Computed values

According to HSE, a vacancy–Ge defect pair (V$_\text{Si}$–Ge$_\text{Si}$) in Si (charge +1, spin 1/2, about Cs symmetry, nucleus: Si with 4 Si at 2.35 to 2.36 Å, 3.84 Å from the atom with the most spin, mean of 2 alike) (remark: sensitive to the k-mesh) has a net spin on the atom (in its Voronoi cell) of 0.036 electrons, a net s spin on the atom (in its PAW sphere) of 0.003 electrons, a net p spin on the atom (in its PAW sphere) of 0.013 electrons and a net d spin on the atom (in its PAW sphere) of 0.001 electrons. According to PBEsol on HSE06 geometries, an interstitial Ni atom (Ni$_\text{i}$) in monoclinic HfO$_2$ (charge +1, spin 1/2, about Ci symmetry, nucleus: Hf with 7 O at 2.05 to 2.22 Å, 2.93 Å from the atom with the most spin, mean of 2 alike) has a net spin on the atom (in its Voronoi cell) of -0.002 electrons.